Simulation summary

third transition state in the aqueous cleavage of the Si-O bond of Si(OH)3-OSi(CH3)3 (a cluster model of a silylated oxide or low-k film) by HF, 3 further explicit waters, etchant at 1 mol/L, associative path; at this point: Si-O breaks
functional: ωB97M-V/SMD//B3LYP-D4
Si-O Wiberg bond order (bond to the leaving group): 0.24
intrinsic atomic orbital charge on the central Si: 1.94 e
intrinsic atomic orbital charge on the leaving O: -0.85 e

first transition state in the aqueous cleavage of the Si-O bond of Si(OSiH3)3-OH (a cluster model of SiO2) by OH⁻ with N(CH3)4⁺, 3 further explicit waters, etchant at 1 mol/L, its parts already together, associative path; at this point: Si-O forms and H transfer
functional: ωB97M-V/SMD//B3LYP-D4
Si-O Wiberg bond order (bond to the leaving group): 0.75
intrinsic atomic orbital charge on the central Si: 1.88 e
intrinsic atomic orbital charge on the leaving O: -0.91 e
Si-O Wiberg bond order (forming bond): 0.20

the first intermediate in the aqueous cleavage of the Si-O bond of Si(OH)F2-OH by HF with H3PO4, 3 further explicit waters, etchant at 1 mol/L, its parts already together, associative path; at this point: adduct
functional: ωB97M-V/SMD//B3LYP-D4
Si-O Wiberg bond order (bond to the leaving group): 0.67
intrinsic atomic orbital charge on the central Si: 2.02 e
intrinsic atomic orbital charge on the leaving O: -0.86 e

fourth intermediate in the aqueous cleavage of the Si-O bond of SiF3-OHf(OH)3 (a cluster model of a silicate of Hf) by water, 3 further explicit waters, in pure water, associative path; at this point: adduct
functional: ωB97M-V/SMD//B3LYP-D4
Si-O Wiberg bond order (bond to the leaving group): 0.43
intrinsic atomic orbital charge on the central Si: 1.94 e
intrinsic atomic orbital charge on the leaving O: -0.82 e

first transition state in the aqueous cleavage of the Si-O bond of SiF3-OGa(OH)2(H2O) (a cluster model of a silicate of Ga) by HF2⁻, 3 further explicit waters, etchant at 1 mol/L, associative path; at this point: Si-F forms and H transfer
functional: ωB97M-V/SMD//B3LYP-D4
Si-O Wiberg bond order (bond to the leaving group): 0.87
intrinsic atomic orbital charge on the central Si: 2.07 e
intrinsic atomic orbital charge on the leaving O: -1.01 e
Si-F Wiberg bond order (forming bond): 0.15

the fourth transition state in the aqueous cleavage of the Si-O bond of Si(NH2)2(OH)-OSiH3 (a cluster model of silicon oxynitride) by water (helped by NH3), 3 further explicit waters, etchant at 1 mol/L, associative path; at this point: 2 H transfers
functional: ωB97M-V/SMD//B3LYP-D4
Si-O Wiberg bond order (bond to the leaving group): 0.67
intrinsic atomic orbital charge on the central Si: 1.83 e
intrinsic atomic orbital charge on the leaving O: -1.02 e

transition state in the aqueous cleavage of the Si-O bond of Si(C(CH3)3)(CH3)2-OSiH3 (a cluster model of a silylated oxide or low-k film) by HF with H3O⁺, 3 further explicit waters, etchant at 1 mol/L, its parts already together, direct path with no adduct; at this point: Si-F forms, Si-O breaks and 3 H transfers
functional: ωB97M-V/SMD//B3LYP-D4
Si-O Wiberg bond order (bond to the leaving group): 0.41
intrinsic atomic orbital charge on the central Si: 1.48 e
intrinsic atomic orbital charge on the leaving O: -0.84 e
Si-F Wiberg bond order (forming bond): 0.21

third intermediate, aqueous hydrolysis of Si-O in Si(OH)2F-OSi(OH)3 (cluster model of SiO2), 4 further explicit waters, in pure water, associative path; at this point: adduct
functional: ωB97M-V/SMD//B3LYP-D4
Si-O Wiberg bond order (bond to the leaving group): 0.38
intrinsic atomic orbital charge on the central Si: 1.93 e
intrinsic atomic orbital charge on the leaving O: -0.86 e

first intermediate in the aqueous cleavage of the Si-O bond of SiF3-OZr(OH)3 (a cluster model of a silicate of Zr) by HF with H3O⁺, 3 further explicit waters, etchant at 1 mol/L, its parts already together, associative path; at this point: adduct
functional: ωB97M-V/SMD//B3LYP-D4
Si-O Wiberg bond order (bond to the leaving group): 0.73
intrinsic atomic orbital charge on the central Si: 2.03 e
intrinsic atomic orbital charge on the leaving O: -0.90 e

fifth transition state in the aqueous cleavage of the Si-O bond of Si(NH2)2(OH)-OSiH3 (a cluster model of silicon oxynitride) by HF with HCl, 3 further explicit waters, etchant at 1 mol/L, its parts already together, associative path; at this point: H transfer
functional: ωB97M-V/SMD//B3LYP-D4
Si-O Wiberg bond order (bond to the leaving group): 0.55
intrinsic atomic orbital charge on the central Si: 1.84 e
intrinsic atomic orbital charge on the leaving O: -1.01 e

2nd intermediate of Si-O scission in SiO2 wet etching (etchant H3PO4, water solvent, cluster model Si(OH)2F-OSi(OH)3), 1 further explicit water, etchant at 1 mol/L, associative path; at this point: adduct
functional: ωB97M-V/SMD//B3LYP-D4
Si-O Wiberg bond order (bond to the leaving group): 0.34
intrinsic atomic orbital charge on the central Si: 1.95 e
intrinsic atomic orbital charge on the leaving O: -0.85 e

second activated complex formed as water breaks the Si–O bond of SiF3-OSiF3 (a cluster mimicking SiO2) with the help of H3PO4 in an aqueous medium, 3 further explicit waters, etchant at 1 mol/L, associative path; at this point: 2 H transfers
functional: ωB97M-V/SMD//B3LYP-D4
Si-O Wiberg bond order (bond to the leaving group): 0.61
intrinsic atomic orbital charge on the central Si: 2.04 e
intrinsic atomic orbital charge on the leaving O: -1.02 e

first transition state in the aqueous cleavage of the Si-O bond of Si(CH3)2(OH)-OSi(OH)3 (a cluster model of a low-k organosilicate) by H3PO4 with H3O⁺, 3 further explicit waters, etchant at 1 mol/L, its parts already together, associative path; at this point: Si-O forms
functional: ωB97M-V/SMD//B3LYP-D4
Si-O Wiberg bond order (bond to the leaving group): 0.72
intrinsic atomic orbital charge on the central Si: 1.67 e
intrinsic atomic orbital charge on the leaving O: -1.00 e
Si-O Wiberg bond order (forming bond): 0.20

fourth transition state in the aqueous cleavage of the Si-O bond of SiF3-OTi(OH)3 (a cluster model of a silicate of Ti) by OH⁻, 3 further explicit waters, etchant at 1 mol/L, associative path; at this point: Si-O breaks
functional: ωB97M-V/SMD//B3LYP-D4
Si-O Wiberg bond order (bond to the leaving group): 0.11
intrinsic atomic orbital charge on the central Si: 1.98 e
intrinsic atomic orbital charge on the leaving O: -0.71 e

first transition state in the aqueous cleavage of the Si-O bond of Si(OSiH3)2(O⁻)-OSiH3 (a cluster model of SiO2 in an alkali) by HF2⁻, 3 further explicit waters, etchant at 1 mol/L, associative path; at this point: Si-F forms
functional: ωB97M-V/SMD//B3LYP-D4
remark: continuum solvation is poor at so high a charge
Si-O Wiberg bond order (bond to the leaving group): 0.71
intrinsic atomic orbital charge on the central Si: 1.89 e
intrinsic atomic orbital charge on the leaving O: -1.01 e
Si-F Wiberg bond order (forming bond): 0.22

the second transition state in the aqueous cleavage of the Si-O bond of Si(CH2OH)(OH)2-OSiH3 (a cluster model of a low-k film or a silane's monolayer) by F⁻, 3 further explicit waters, etchant at 1 mol/L, associative path; at this point: Si-O breaks
functional: ωB97M-V/SMD//B3LYP-D4
Si-O Wiberg bond order (bond to the leaving group): 0.19
intrinsic atomic orbital charge on the central Si: 1.83 e
intrinsic atomic orbital charge on the leaving O: -1.04 e